{"formula": "otherwise H-covered 4H-SiC(11-20)", "case": "reaction H(g) + Cl* → HCl(g) (abstraction by a radical) at a surface Si atom, a neighbouring C bears H, 1.07 nm² cell", "xc": "ωB97M-V//r2SCAN+rVV10", "remark": "r2SCAN+rVV10 missed its lab check on barriers", "activation barrier (from the adsorbed state) [eV]": 0.75, "transition-state energy (relative to the separated reactants) [eV]": 0.80, "reverse barrier (from the adsorbed products) [eV]": 0.49, "overall barrier (largest rise from any state to a later one, desorption included) [eV]": 0.80}
{"formula": "clean Si(001) 2×1", "case": "reaction SbH3(g) → SbH2* + H* (dissociative adsorption) at the two atoms of one dimer (bare Ge and bare Ge), 2.36 nm² surface cell", "xc": "HSE06-D3(BJ)//r2SCAN+rVV10", "remark": "r2SCAN+rVV10 missed its lab check on barriers; a barrierless path may exist", "activation barrier (from the adsorbed state) [eV]": 0.74, "transition-state energy (relative to the separated reactants) [eV]": -0.40, "reverse barrier [eV]": 1.81}
{"formula": "clean molybdenum (110) surface", "case": "reaction SiMe3* → SiMe2* + Me* (further dissociation; following SiMe3(NMe2) → SiMe3* + NMe2*; the grafted Si is bonded to three Mo of the surface), 1.12 nm² surface cell", "xc": "RPBE//r2SCAN+rVV10", "remark": "not checked against measurements", "activation barrier [eV]": 0.60, "reverse barrier [eV]": 0.42}
{"formula": "amorphous SiO₂ with a surface Si-CH₃ density of 4.1 nm⁻²", "case": "etch step (*O)3Si(CH3) + HF(g) + HF(g) → (*O)2SiF(CH3) + *OH + HF(g) (HF breaking the Si-O back bond, with a second HF as the proton's relay), four-coordinate Si site, Si-O = 1.61/1.64/1.66 Å and Si-C = 1.84 Å in the initial state, 1.66 Å bond dissociates, 1.45 nm² periodic cell", "xc": "HSE06-D3(BJ)//r2SCAN+rVV10", "remark": "r2SCAN+rVV10 missed its lab check on barriers; may include the release of crowding strain; one patch of a glass that a learned potential made; one site of one small amorphous model", "activation barrier (from the adsorbed state) [eV]": 1.16, "transition-state energy (relative to the separated reactants) [eV]": 0.29, "reverse barrier (from the adsorbed products) [eV]": 2.20}